Calculated properties

Formula; Symmetry; System; Method; Mean distance to the nearest neighbour [Å]; Mean distance from the Zn site to its 11 nearest neighbours [Å]
Mg4Zn2In; R-3m; on the lattice of Mg4Au2In; DFT-r2SCAN; 2.759; 2.965